Calculated properties

formula, space group, method, remark, result
Rb3U2TiS6, C2/m, r²SCAN+rVV10, -, modulus of the U atomic spin moment with SO coupling 2.18 μB; modulus of the Ti atomic spin moment with SO coupling 1.27 μB; total ms (with SOC) 6.77 μB per formula unit
monoclinic CuNi2F6, "C2/m, no. 12", r²SCAN+U, -, net magnetic moment μ 0.19 Bohr magnetons per atom
orthorhombic HoSCl, "Pmmn, no. 59", r²SCAN+rVV10 shifted to the HSE06 gap, 4f levels left out, "E_onset (direct absorption, α = 1/μm) 4.39 eV; calculated offset of the absorption onset above the band gap 0.57 eV; E_onset (direct absorption, α = 10/μm) 4.47 eV; direct absorption coefficient at 589 nm 0.00 per μm; ideal solar cell efficiency for a 0.5 μm thick absorber with direct absorption only 0.0 %"
Ba2InSnO6, Fm-3m, r²SCAN, -, V/N 14.8 Å³ per atom
tetragonal Ca8Sb5Te, "I-4, no. 82", r²SCAN+rVV10, -, V/N 29.9 Å³ per atom
monoclinic Cs2Cd2S3, "C2/m, no. 12", r²SCAN+rVV10, -, splitting of the top two valence bands 0.33 eV
monoclinic Mg8Pt2Ag, "C2/m, no. 12", r²SCAN, -, DOS(EF) (with SOC) 0.33 per eV per atom
tetragonal CrAgAl2, "P4/mmm, no. 123", r²SCAN, -, plasma energy 4.07 eV; Fermi velocity vF (rms) 6.31 ×10⁵ m/s; ρλ 19.3 ×10⁻¹⁶ Ω m²; minimum unscreened plasma frequency 4.02 eV; largest principal value of ωp 4.09 eV; best-axis ρλ 19.1 ×10⁻¹⁶ Ω m²